Calculated properties

| Formula | Space group | System | Method | Remark | Result |
|---|---|---|---|---|---|
| KRbZrCl$_4$Br$_2$ | I$\bar{4}$, tetragonal | - | MS2 | doubtful: it includes the strain energy of another functional's geometry | enthalpy of mixing ΔH$_{mix}$ from the I4/m end members Rb$_2$ZrCl$_4$Br$_2$ and K$_2$ZrCl$_4$Br$_2$ 1.229 meV/atom |
| Y$_3$IrPtAgIn$_3$ | P3, trigonal | neutral In interstitial, supercell of 27 atoms | r2SCAN | - | electronic DOS in a window of about ±0.4 eV centered on the Fermi energy 0.471 states/eV per atom |
| Y$_2$Cu$_6$Al | P$\bar{3}$m1, trigonal | - | PET-OMat-S (machine-learned potential) | - | lowest zone-centre optic mode frequency (negative when imaginary) 97.40 cm-1 |
| K$_3$Na$_3$Pt$_3$SbTe$_5$ | Cm, monoclinic | dopant pair: middle | TM | - | total spin moment m$_s$ of the cell 2 Bohr magnetons; maximum local spin moment 0.211 Bohr magnetons |
| Ti$_6$Co$_2$NiPd$_3$ | Cmmm, orthorhombic | - | mBEEF | doubtful: it includes the strain energy of another functional's geometry | enthalpy of mixing ΔH$_{mix}$ from the P4/mmm end members Ti$_2$CoPd and Ti$_2$NiPd 1.529 meV/atom |
| Hf$_5$Fe$_4$Ga | P4/mmm, tetragonal | (101) facet, film 9.2 angstroms in thickness | HSE06 | doubtful: it includes the strain energy of another functional's geometry | surface formation energy 1.89 J/m2 |
| CsKO$_8$BrCl | R3m, rhombohedral | - | SevenNet-l3i5 (machine-learned potential) | - | G$_H$ 2.76 GPa; isotropic Young's modulus in the Voigt–Reuss–Hill (VRH) scheme 7.71 GPa; ω$_{max}$(Γ) of the simulation cell 1035 cm-1; enthalpy of mixing ΔH$_{mix}$ from the R$\bar{3}$m end members CsKO$_8$Cl$_2$ and CsKO$_8$Br$_2$ 1.863 meV/atom; Poisson's ratio (Voigt–Reuss–Hill average) 0.394; aggregate compressional wave velocity V$_P$ 2.314 km/s |
| Y$_2$RhGa$_6$ | P$\bar{3}$, trigonal | neutral interstitial N, supercell of 27 atoms | PBEsol | - | electronic DOS in a window of about ±0.4 eV centered on the Fermi energy 0.418 states/eV per atom |
| Ni$_2$SeTe$_2$ | P$\bar{1}$, triclinic | (001) facet, film 14.9 angstroms in thickness | PBEsol | - | WF 4.73 eV |
| In4AlP4Sb | Cm | (11-20) surface, 6.3 Å film | HSE06 | - | calculated direct gap E$_g$,dir 1.030 eV |
| Cs2CaF4 | I4/mmm | - | HSE06 | - | cell parameter a 4.524 angstrom; c 14.97 angstrom; density 4.138 g/cm3; mean nearest-neighbour (NN) spacing 2.470 angstrom; minimum distance between any two atoms 2.261 angstrom |
| Mn$_2$CrCGe | I4/mcm, tetragonal | (100) facet, film 5.2 angstroms in thickness | r2SCAN | doubtful: it includes the strain energy of another functional's geometry | surface formation energy 1.65 J/m2 |
| Mg$_2$CdZn$_2$Se$_5$ | I$\bar{4}$m2, tetragonal | (100) facet, film 6.2 angstroms in thickness | HISS | - | calculated E$_{gap}$ 3.09 eV |
| LiTaCoAl | F$\bar{4}$3m, cubic | - | HSE06 | - | cell parameter a 5.880 angstrom; density 8.947 g/cm3; mean nearest-neighbour (NN) spacing 2.546 angstrom; Ta–neighbour distance averaged over the 8 closest atoms 2.546 angstrom |
| LiLa$_2$O$_3$H | Immm, orthorhombic | (010) facet, film 3.7 angstroms in thickness | r2SCAN | - | surface formation energy 0.90 J/m2 |
| Cd$_5$ZnS$_4$Te$_2$ | Pmm2, orthorhombic | - | r2SCAN | - | cell volume per atom 27.4 Å^3/atom |
| ZrTi6Sb6 | P6/mmm | (10-11) surface, 12.9 Å film | r2SCAN | - | mean nearest-neighbour (NN) spacing 2.798 angstrom; height difference between the highest and lowest nuclei in the film 11.71 angstrom; minimum distance between any two atoms 2.701 angstrom |
| GaAl$_3$P$_3$Sb | R3m, rhombohedral | As atom occupying a P lattice site, x_As = 8.33% | PBEsol | - | calculated largest E$_g$ near the Fermi energy 0.474 eV; calculated HOMO-LUMO energy gap ΔE$_{HL}$ 0.474 eV |
| YGe$_2$NbO$_6$ | Amm2, orthorhombic | - | SevenNet-l3i5+D3(BJ) (machine-learned potential) | without LO-TO splitting | highest optical phonon frequency at Γ 762 cm-1 |
| KTaO$_3$ | C2/c, monoclinic | neutral Ta vacancy (4-fold site), supercell of 40 atoms | r2SCAN+rVV10 | - | total spin moment m$_s$ of the cell 1 Bohr magnetons; maximum local spin moment 0.651 Bohr magnetons |
| Ca$_3$InN$_3$ | P6$_3$/m, hexagonal | (0001) facet, film 7.5 angstroms in thickness | HSE06 | - | surface formation energy 0.55 J/m2 |
| LaRu$_2$Ge$_2$ | I4/mmm, tetragonal | - | HSE06 | - | electronic DOS in a window of about ±0.2 eV centered on the Fermi energy 0.324 states/eV per atom |
| CsRbIn2O2 | Cm | (010) surface, 7.1 Å film | r2SCAN | doubtful: the cells may differ in a second way, such as a distortion that only some of them made, so their differences needn't come from the stated change | calculated E$_{gap}$ 1.36 eV |
| Na2InRhSe4 | P2/m, monoclinic | - | r2SCAN | doubtful | hole effective mass m$_h$* harmonically averaged over directions 0.686 m_e |
| P1 Si1 Te2 Y4 | P2/m | neutral Y-site vacancy (VY) (next to 2 P, 1 Si and 3 Te), 32-atom simulation cell | r2SCAN | - | electronic DOS in a window of about ±0.4 eV centered on the Fermi energy 0.164 states/eV per atom |
| CdGa2Se2Te2 | P1 | - | PBEsol | - | formation energy from the elements -0.45 eV per atom |
| Sr$_2$O$_5$I | C2, monoclinic | (001) facet, film 5.6 angstroms in thickness | PBEsol | - | WF 3.59 eV |
| VBiO$_3$ | Pnma, orthorhombic | - | r2SCAN | - | cell volume per atom 12.0 Å^3/atom |
| NaTaN$_2$ | I$\bar{4}$2d, tetragonal | - | r2SCAN+D3(BJ)-ATM | - | formation energy from the elements -1.10 eV per atom |
| Cs$_4$RbCuSb$_2$ | R$\bar{3}$m, rhombohedral | neutral Sb vacancy, supercell of 32 atoms | r2SCAN | - | total spin moment m$_s$ of the cell 1 Bohr magnetons; maximum local spin moment 0.044 Bohr magnetons |
| Ni$_4$AuAgIn$_6$ | P2/m, monoclinic | neutral Ni vacancy (site 2 of 4), supercell of 36 atoms | r2SCAN+rVV10 | - | electronic DOS in a window of about ±0.4 eV centered on the Fermi energy 0.445 states/eV per atom |
| CaY$_2$Au$_3$ | P4/mmm, tetragonal | (101) facet, film 10.1 angstroms in thickness | PBEsol | - | electronic DOS in a window of about ±0.2 eV centered on the Fermi energy 0.759 states/eV per atom |